{"compound": "cleavage of the B–O bond in the borosilicate glass model cluster B(OH)₂–OSi(OH)₃ by aqueous F⁻", "system": "explicit solvation +1 H₂O, etchant 1 mol·L⁻¹, associative alternative to the lowest path located", "method": "r²SCAN-D4/SMD//B3LYP-D4", "remark": "this method missed its lab check; with so few waters the barrier may be far off", "activation free energy at 25 °C (largest rise from the reactants or any earlier minimum) [kJ/mol]": 82.2}
{"compound": "densified vitreous SiO₂", "system": "reaction Si-O + NH3 → Si-NH2 + H-O of one molecule with one Si-O bond, one representative site, d(Si–O) = 1.62 Å, ∠Si–O–Si = 125°, attacked Si bound to 4 O, leaving O to 2 Si", "method": "r²SCAN+rVV10", "remark": "the glass is a bond-switching model; other bonds change too", "ZPVE contribution to the reactant-complex energy (w.r.t. the infinitely separated molecule and glass) [eV]": 0.20, "ZPE-corrected minus uncorrected reaction energy (both measured from the free gas and the empty glass) [eV]": 0.16}
{"compound": "amorphous indium gallium oxide with an atomic In:Ga ratio of 3:1", "system": "O atom (bonded to 1 In and 2 Ga; 3.29 Å from the defect) at an O vacancy (charge +2; the missing O was bonded to 2 In and 2 Ga; nearest metals Ga at 2.2 Å, Ga at 2.3 Å, In at 2.3 Å, In at 2.4 Å and Ga at 3.6 Å)", "method": "r2SCAN", "remark": "such values missed their lab check; a learned potential made the glass; the sign means little, as η is near 1", "C_Q(¹⁷O) [MHz]": -5.07, "EFG asymmetry parameter η": 0.90}
{"compound": "m-ZrO₂", "system": "Se(O), O site with Zr coordination number 4 and average bond distance 2.21 Å, supercell moment 0 μB for charge +6, 1 μB for charge +5, metastable atomic arrangement for charge +6", "method": "HISS", "remark": "it has rearranged away from the named sites; one charge is never the lowest (negative U); an unsure charge correction; such values missed their lab check", "Franck–Condon relaxation energy in charge state +6 after a vertical transition from charge state +5 [eV]": 2.38, "Franck–Condon relaxation energy in charge state +5 after a vertical transition from charge state +6 [eV]": 3.32}
{"compound": "periclase (MgO)", "system": "Au(Mg), total magnetic moment 2 μB for q = +1 and 1 μB for q = 0", "method": "r2SCAN", "remark": "the spin is unsure; such values missed their lab check", "Franck–Condon relaxation energy in charge state +1 after a vertical transition from charge state 0 [eV]": 1.17, "Huang–Rhys S of the final charge state +1 after a vertical transition at the geometry of charge state 0": 18, "effective phonon energy ħΩ in charge state +1, along the +1/0 configuration coordinate [meV]": 56, "Franck–Condon relaxation energy in charge state 0 after a vertical transition from charge state +1 [eV]": 1.26, "Huang–Rhys S of the final charge state 0 after a vertical transition at the geometry of charge state +1": 19, "effective phonon energy ħΩ in charge state 0, along the +1/0 configuration coordinate [meV]": 58}
{"compound": "one additional F atom incorporated in an amorphous Ti₄₇N₃₃O₂₀ matrix", "system": "ZPE-uncorrected, 1.94, 1.97 and 2.01 Å from nearby titanium atoms, at the highest TS of one cell's lowest-barrier percolating path", "method": "PBEsol on rescaled r²SCAN geometries", "remark": "not checked against measurements; the glass itself settled at a saddle, which makes this unsure; for H in metallic glasses such barriers are mostly above the measured ones; a learned potential made the glass", "activation energy of permeability (per atom, from F₂ gas) [eV]": -1.62}
{"compound": "Mo", "space_group": "Im-3m", "system": "randomly distributed substitutional Ar on Mo sites, defect-to-lattice-site ratio 3.0:100, frozen ions, orientationally averaged", "method": "LDA + Kubo-Greenwood on PBEsol geometries", "ρ_res [micro-ohm cm]": 25.0, "residual resistivity per unit defect concentration [μΩ cm per % of sites]": 8.3}
{"compound": "hydroxylated bixbyite Y₂O₃(111) surface with 3.1 bridging OH groups per nm²", "system": "C atom (in CH3O3S; bonded to 3 H and S) of the adsorbed product of the step OH* + MeSO3H → O3SMe* + H2O, 0.52 nm⁻² coverage", "method": "PBEsol ΔSCF on r²SCAN+rVV10 geometries", "remark": "its lab check passed, but had no case like this; the product may have lower forms", "C 1s core-level binding energy (CLBE, from the surface's pre-adsorption vacuum level, aligned to one measured peak) [eV]": 290.73}
{"compound": "Hf diffusion along the coincidence-site-lattice interface between Rh(111) and O-terminated α-quartz SiO₂(0001)", "system": "13:4 surface unit cells, twist angle 13.9°, in-plane strain in SiO₂ of -1.5% and -1.5%", "method": "RPBE", "remark": "the same calculation in r2SCAN missed its lab check; an idealized interface; metastable, as the host can rebuild around the defect", "activation energy for diffusion along [-101] (including any defect formation energy) [eV]": 2.17, "activation energy for diffusion along [1-21] (including any defect formation energy) [eV]": 2.17, "activation energy in the easiest direction minus the bulk value [eV]": -1.11, "activation energy of the triple product sδD_gb minus that of bulk diffusion (easiest direction) [eV]": -3.52}
{"compound": "elementary step N₂H₄* ⟶ NH₂NH* + H* on a Ru(0001) surface precovered with 2,3-dimethylbutadiene at 1.3 nm⁻²", "system": "1.59 nm² cell, dmbd: 2,3-dimethylbutadiene", "method": "optB88-vdW//rev-vdW-DF2", "remark": "the same calculation in rev-vdW-DF2 missed its lab check on clean surfaces' barriers; the clean surface's cell may differ in width", "transition-state energy relative to that on the clean surface, both referenced to the gas phase [eV]": 0.32}
{"compound": "the reaction CNH* → NH* + C* on Al-terminated Ni2Al3(10-11)", "method": "harmonic transition-state theory on RPBE//rev-vdW-DF2", "log10 of the forward rate constant in s⁻¹ at 200 °C": 2.6, "log10 of the forward rate constant in s⁻¹ at 300 °C": 4.5, "log10 of the forward rate constant in s⁻¹ at 400 °C": 5.8, "log10 of the reverse rate constant in s⁻¹ at 300 °C, per site at unit coverages": -9.2}
{"compound": "Al(C2H5)3 adsorbed on Al-terminated RuAl(100) precovered with 1.9 PF3 per nm²", "system": "1.07 nm² cell", "method": "r²SCAN+rVV10//rev-vdW-DF2", "remark": "the same calculation in rev-vdW-DF2 missed its lab check on clean surfaces; an adsorbed state may be short-lived", "adsorption energy (negative values indicate binding) [eV]": -2.14, "adsorption energy penalty vs. the clean surface (positive = weaker binding) [eV]": -0.25}